Calculated properties

At the RPBE on rescaled rev-vdW-DF2 geometries level, hydrogen in-diffusion at Cu(100) (1.7 H atoms/nm², from the lowest-energy site within 2.15 Å below the surface to the lowest-energy site at a depth of 2.15–4.3 Å) shows an overall energy barrier without zero-point correction of 0.22 eV.
According to r2SCAN with semicore states, an O atom (bonded to 1 Ga and 2 Zn at 1.82 to 1.94 Å) in amorphous mixed oxide of indium, gallium and zinc in the atomic proportions 1:1:4 (quenched, defect-free, sample ID 3) (remark: such values missed their lab check; a learned potential made the glass) has a ¹⁷O quadrupolar coupling constant C_Q of 4.06 MHz.
According to transition-state theory on PBEsol with r2SCAN+rVV10's prefactor, a single Cu adatom on the W(110) surface whose outermost layer is one-quarter Si (remark: not checked against measurements; the added element's arrangement is assumed; the prefactor is assumed, and may be tenfold off) has an exchange rate per path with a surface atom at 25 °C of 1400 s⁻¹, an exchange rate per path with a surface atom at 100 °C of 98000 s⁻¹, an exchange rate per path with a surface atom at 250 °C of 1.3e+07 s⁻¹ and an exchange rate per path with a surface atom at 400 °C of 1.8e+08 s⁻¹.
At the r2SCAN level, Si substituting for Ru at the metastable form of the coincidence interface of RuAl(110) with O-terminated α-quartz SiO2(0001) (substituting for Ru 0.5 Å from the interface plane, one solute atom per 1.26 nm², matched at 10:6 surface cells, rotated by 0°, SiO2 strained by 1.1% and -1%) (remark: not checked against measurements; an idealized interface, with no sites tried inside the SiO2; the partner has distorted; the clean interface may be only metastable; may not be fully relaxed; the host has moments that may be an artifact; the interface was relaxed in a higher electronic state) shows a bulk-to-segregation-site energy difference for the solute, substitutional in bulk RuAl as reference (negative = exothermic segregation) of -2.69 eV.
According to B2GP-PLYP-D3(BJ)//ωB97X-D3(BJ), the gas-phase dissociative electron attachment e⁻ + ZnMe2(NH3) → ZnMe(NH3)⁻ (as loosely held pieces) + CH3 (remark: not checked against measurements) has a thermochemical threshold E<sub>th</sub>(0 K) of 2.37 eV.
At the CCSD(T)//ωB97X-D3(BJ) level, gaseous RhI3 (name: rhodium triiodide) (remark: not checked against measurements; a ground state's spin is unsure; probably a little low, as the bonds to iodine come out too short) shows a vertical electron affinity EA_v of 2.73 eV.
At the r2SCAN+rVV10//rev-vdW-DF2 level, CH<sub>3</sub>CH(CH<sub>2</sub>)CH<sub>3</sub> on Al/Ni-terminated NiAl(110) (remark: the same calculation in rev-vdW-DF2 missed its lab check) shows a formation energy relative to CH<sub>4</sub>(g) and H<sub>2</sub>(g) of 2.78 eV.
According to transition-state theory on rev-vdW-DF2//r2SCAN+rVV10, the reaction [C2H5S]* + Mo(CO)6 → [C2H5S]Mo(CO)5* + CO at a full inhibitor layer of ethanethiol (bound by EtSH → C2H5S* + ½ H2; 5.9 per nm²) on clean Mo(110) (surface cell area 1.54 nm², p = 10 Pa) (remark: not checked against measurements; from a constrained structure, not a true saddle; with estimated vibrations) has an Arrhenius activation energy of the reaction from the adsorbed state at 250 °C of 4.13 eV, a log10 of the first-order rate constant for reaction of the adsorbed species, in s⁻¹, at 250 °C of -30.8 and a log10 of the reactive sticking coefficient at 250 °C of -44.7.
According to B2GP-PLYP-D3(BJ)//ωB97X-D3(BJ), e + HfS<sub>2</sub> → S + HfS+ + 2e (dissociative ionization, gas phase) (remark: not checked against measurements) has a thermochemical threshold E<sub>th</sub>(0 K) of 12.10 eV.
According to rev-vdW-DF2, the reaction CHNH* → HCN* + H* on Sc/Si-terminated ScSi(010) (axes c < a < b) (remark: not checked against measurements) has a ΔE<sub>r</sub> (each adsorbed species calculated separately) of 0.03 eV.
At the r2SCAN level, a Ga atom (bonded to 4 O; 3.87 Å from the defect) at an O vacancy (charge +2; the missing O was bonded to 1 In and 2 Ga; nearest metals In at 2.3 Å, Ga at 2.5 Å, Zn at 2.9 Å, Ga at 3.1 Å and Ga at 3.5 Å) in InGaZnO<sub>4</sub> (amorphous, low density, 5.53 g/cm³) (remark: not checked against measurements; a learned potential made the glass; without the cell's charged background, about 0.2 eV higher per unit of positive charge; with the core hole its sign may differ) shows an initial-state Ga 1s binding energy relative to the average for gallium in the defect-free film of 0.27 eV and a ΔE<sub>B</sub>(Ga 1s, initial state) with respect to the same site in the defect-free cell of 0.02 eV.
According to LAK + Boltzmann transport with a constant mean free path, hexagonal lutetium telluride (Lu<sub>8</sub>Te) (P-62m) (relaxed using the r2SCAN functional) (remark: the same calculation in r2SCAN missed its lab check; a component's sign depends on the scattering that is assumed; so anisotropic that a polycrystal's value can lie far from the mean) has a 295 K ordinary Hall coeff. (low field, B along a, − for electrons, + for holes) of -4.29 ×10⁻¹⁰ m³/C, an ordinary Hall coefficient R<sub>0</sub> in the low-field limit (T = 295 K, H ∥ c, negative for electrons) of 3.36 ×10⁻¹⁰ m³/C and an ordinary R<sub>H</sub> at 295 K (low-field limit, directional average, negative if electron-like) of -1.74 ×10⁻¹⁰ m³/C.
At the r2SCAN ΔSCF on HSE06+D3(BJ) geometries level, a Se atom (bonded to 3 W at 2.52 Å; 1.6 Å into the monolayer WSe2 from the interface) in a stack of amorphous Al<sub>2</sub>O<sub>3</sub> on single-layer WSe<sub>2</sub> (remark: atoms' shifts narrowly missed their lab check; one small model of the interface) shows a core-level Se 3d binding-energy shift (relative to the mean line inside the monolayer WSe2) of 0.01 eV.
At the r2SCAN+rVV10 level, the reaction Zn* + Hdmae(g) → Zn(dmae)* + H* (on O) (dmae = 2-dimethylaminoethoxide) at a top Zn atom (originally bonded to 3 O) on ZnO(10-10) (wurtzite, P6_3mc, bare surface) (1.34 nm² supercell) (remark: not checked against measurements) shows a ΔE<sub>rxn</sub> for the ligand-uptake step of -2.39 eV.
At the CCSD(T)//ωB97X-D3(BJ) level, the reaction RuOI<sub>2</sub>(g) + e⁻ → RuOI(g) + I⁻(g) (remark: not checked against measurements; some of this molecule's thresholds have a large triples correction; a ground state's spin is unsure) shows a thermochemical threshold E<sub>th</sub>(0 K) of -0.33 eV.
At the harmonic transition-state theory on RPBE//rev-vdW-DF2 level, the CH<sub>2</sub>CO + O → CHCO + OH reaction with all species adsorbed on Ru(10-15) (remark: a lower path, on which other bonds change too, may exist) shows a log10 of the forward rate constant in site⁻¹ s⁻¹ at 200 °C and unit coverages of -4.0, a log10 of the forward rate constant in site⁻¹ s⁻¹ at 300 °C and unit coverages of -1.0, a log10 of the forward rate constant in site⁻¹ s⁻¹ at 400 °C and unit coverages of 1.1 and a log10 of the reverse rate constant in s⁻¹ at 300 °C, per site at unit coverages of -2.3.
At the PBEsol ΔSCF on r2SCAN+rVV10 geometries level, an O atom (in a molecule with no bond to the surface; bonded to Ru; one of 4 alike) of intact adsorbed RuO4 on Al<sub>2</sub>O<sub>3</sub> (amorphous, 7.2 surface OH per nm²) (adsorbed at an areal density of 0.90/nm²) (remark: its lab check passed, but had no case like this; one small patch, and a learned potential made the glass; the surface is metastable, as it has a lower form; less sure, as electrons probably drifted into a level that the hole pulls down; a charge-transfer final state, so the main line may lie higher) shows an O 1s binding energy (referenced to the vacuum level of the adsorbate-free surface, calibrated to one measured line) of 536.76 eV and a ΔBE(O 1s) vs. the substrate peak of 0.71 eV.
At the ωB97M-V//ωB97X-D3(BJ) level, the gas-phase dissociative electron attachment e⁻ + Si(O)Me2 → SiMe2⁻ + O (remark: not checked against measurements) shows a thermochemical threshold E<sub>th</sub>(0 K) of 6.20 eV.
At the LAK ΔSCF on r2SCAN geometries level, an O atom (of a hydroxyl; neighbours Ga at 1.96 Å (which has 4 O), Ga at 2.15 Å (6 O), Ga at 2.25 Å (5 O); H at 0.979 Å; 0.98 Å from the defect) at interstitial H (charge +1; as a hydroxyl; nearest metals Ga at 2.5 Å, Ga at 2.7 Å, Ga at 2.8 Å, Ga at 2.8 Å and Ga at 2.8 Å) in amorphous Ga2O3 (remark: a learned potential made the glass; without the cell's charged background, about 0.2 eV higher per unit of positive charge) shows an O 1s binding energy relative to the average for oxygen in the defect-free film of 1.87 eV.
At the rev-vdW-DF2 level, H loss from Ta(NH<sub>3</sub>)F<sub>4</sub>* to give Ta(NH<sub>2</sub>)F<sub>4</sub>* and H* on the N-terminated (10-11) facet of epsilon-TaN (remark: this method puts whole depositions too far uphill) shows a ΔE<sub>r</sub> (each adsorbed species calculated separately) of -1.08 eV.
At the ωB97X-D3(BJ) level, gaseous TaOBr2⁺ (singlet, cation of: dibromooxotantalum) shows a charge on the Ta atom from Hirshfeld population analysis (HPA) of 1.05 e, a charge on the O atom from Hirshfeld population analysis (HPA) of -0.25 e and a Hirshfeld charge per Br atom of 0.10 e.
According to optB88-vdW//rev-vdW-DF2, Sc(CH3NC(CH3)NCH2)(Me-amd)2 adsorbed on Al/Sc-terminated Al3Sc(111) (Me-amd: N,N'-dimethylacetamidinate) (remark: the same calculation in rev-vdW-DF2 missed its lab check) has a formation energy relative to Sc(s), CH<sub>4</sub>(g), NH<sub>3</sub>(g) and H<sub>2</sub>(g) of 7.03 eV.
According to r2SCAN on r2SCAN+rVV10 geometries, a C atom (bonded to 3 H and N; one of 4 alike) of intact adsorbed SiMe2(NMe2)2 on bare, unpassivated (-111) surface of the monoclinic polymorph of HfO<sub>2</sub> (adsorbed at an areal density of 0.76/nm²) (remark: at best metastable, as a reacted form is lower) has a Bader effective charge of carbon in the ground state of 0.29 e, a C Bader charge (core-hole state, incl. hole charge) of -0.79 e, a gain in QTAIM electron population of the adsorbate due to the core hole (exaggerates the charge transfer) of 0.12 and a full span of initial-state C 1s XPS shifts within the set of like atoms (highest − lowest) of 0.54 eV.
At the harmonic transition-state theory on r2SCAN+rVV10//rev-vdW-DF2 level, the reaction HCOO* → CO2* + H* on Rh(111) precovered with 11.9 F per nm² (1.01 nm² cell) (remark: the same calculation in rev-vdW-DF2 missed its lab check on clean surfaces' barriers; the barrier may be too high, as the path starts above the reactants' lowest state; the saddle is mainly another motion than the bond's breaking; the slab's lower magnetic state isn't used) shows a log10 of the forward rate constant in s⁻¹ at 200 °C of 0.7, a log10 of the forward rate constant in s⁻¹ at 300 °C of 2.9, a log10 of the forward rate constant in s⁻¹ at 400 °C of 4.5 and a log10 of the reverse rate constant in s⁻¹ at 300 °C, per site at unit coverages of -2.8.
At the PBEsol level, the band of the antisymmetric C-H stretch of CH2 bonded to C and N (mixed with the symmetric C-H stretch of CH3 bonded to C; 2 modes per cell) at the reacting site after the step O-H* + O-Hf(NEtMe)3* → (O)2Hf(NEtMe)2* + HNEtMe (earlier: Hf(NEtMe)4 binds at O-H and loses NEtMe as HNEtMe) on amorphous SiO2 with 4.1 OH per nm² (1.5 nm² cell) (remark: one small patch, and a learned potential made the glass; the product may have lower forms) shows a ⟨d⟩ of the stretching bonds of 1.107 Å.
According to rev-vdW-DF2//r2SCAN+rVV10, MoCl5 adsorbed on a full inhibitor layer of 1,2-ethanedithiol (bound by ethanedithiol + NH2* → C2H5S2* + NH3; 3.4 per nm²) on amorphous Si3N4 with 4.3 NH2 and 4.3 NH per nm² (1.16 nm² cell) (remark: not checked against measurements; one patch of a glass that a learned potential made; the reference layer relaxed to a lower form; the slab has a lower form) has a non-dissociative adsorption energy (negative if bound) of -1.00 eV.
At the r2SCAN+rVV10 level, rutile TiO<sub>2</sub> with 1 Ti replaced by Bi and 1 O by F in a supercell of 8 formula units (most stable ordering identified (Cm), optimized at zero stress) (remark: not checked against measurements) shows an O weight at the valence band maximum (VBM) of 0.59, a Bi weight at the valence band maximum (VBM) of 0.25, a Ti weight at the valence band maximum (VBM) of 0.15 and a Ti weight at the conduction band minimum (CBM) of 0.95.
According to DD-RSH-CAM, Ru on Al's site in YAG (Y3Al5O12) (Ia-3d) (on the 16a site with 6 O neighbours at a mean 1.92 Å) (remark: less sure for a partly filled d or f shell; the host's gap may be too wide) has a transition level ε(+/2+) measured from the VBM of 2.51 eV, a transition level ε(+/2+) measured down from the CBM of 5.58 eV, a transition level ε(0/+) measured from the VBM of 3.96 eV, a transition level ε(0/+) measured down from the CBM of 4.12 eV, a transition level ε(-/0) measured from the VBM of 5.51 eV and a transition level ε(-/0) measured down from the CBM of 2.58 eV.
At the B2GP-PLYP-D3(BJ)//ωB97X-D3(BJ) level, the gas-phase dissociative ionization e⁻ + Hdmae → (CH3)2NCHCH2OH⁺ + H + 2 e⁻ (parent molecule: 2-dimethylaminoethanol) (remark: this method's mean absolute error is over its lab check's limit) shows a thermochemical threshold E<sub>th</sub>(0 K) of 9.09 eV.
At the r2SCAN-D4//ωB97X-D3(BJ) level, the reactant complex of the gas-phase reaction HfCp2Cl2 + C6H5OH → Hf(OC6H5)Cp2Cl + HCl (singlet; second reactant: a molecular model of a phenolic hydroxyl; surface modeled: an oxidised carbon mask, or a resist) (remark: not checked against measurements) shows a H(298 K) − ΣH(free reactants, 298 K) of -32.1 kJ/mol.
At the r2SCAN level, the F-H pair (F<sub>i</sub>–H<sub>i</sub>) in alpha-GaN (charge 0, Cs symmetry, atom: the defect's H, with 1 N as neighbours) shows a largest eigenvalue of the on-site force-constant matrix (all other atoms held fixed) of 44.1 eV/Å², an on-site IFC (intermediate axis, other atoms fixed) of 3.74 eV/Å², a smallest eigenvalue of the on-site force-constant matrix with all other atoms held fixed of 1.92 eV/Å² and a harmonic ZPE(H) − ZPE(D) of 91 meV.
According to PBE0-D3(BJ)/SMD//B3LYP-D4, the aqueous cleavage of the Si-N bond of Si(NH2)2(OH)-NHSiH3 (a cluster model of silicon nitride) by water (helped by F⁻) (3 further explicit waters, etchant at 1 mol/L, associative path) (remark: this method missed its lab check; ωB97M-V's Si-N barriers are far below those from measured etch rates) has a ΔG‡ at 25 °C (maximum rise in G from the reactants or any prior minimum) of 76.3 kJ/mol and a log10 of the Eyring rate constant per bond (s⁻¹) at 25 °C and 1 M etchant of -0.6.